Computed values

We ran transition-state theory on rev-vdW-DF2//r2SCAN+rVV10 on the reaction O-H* + Mo(NMe2)4 → O-Mo(NMe2)3* + HNMe2 (Mo(NMe2)4 = tetrakis(dimethylamido)molybdenum) on SiOCH model surface of methylated a-SiO2 (2.8 Si-CH3/nm², 1.4 OH/nm²) (1.45 nm² cell, gas at 10 Pa) (remark: this method missed its lab check on sticking probabilities; one patch of a glass that a learned potential made; the slab may have a lower form) and found that its Arrhenius activation energy of the reaction from the adsorbed state (250 °C) is 0.07 eV, its log10 of the rate constant of the reaction from the adsorbed state in s⁻¹ (250 °C) is 11.4 and its log10 of the reaction probability per collision (250 °C) is -0.2.